Computed values

NaCrSe2, (11-20) film, about 8 Å thick (on the ordered crystal's own axes) by HSE => electron affinity (EA) 4.00 eV